PBE run on gamma-germanium nitride (No. 227), +2% axial strain along [110] at fixed cross-section finished: theoretical E_gap = 1.50 eV
PBE run on tetragonal ordered CdS₀.₅Te₀.₅ (No. 115), +0.5% isotropic strain within the (110) plane finished: frequency of the lowest Γ-point optical mode (negative values denote imaginary frequencies) = 42.14 cm-1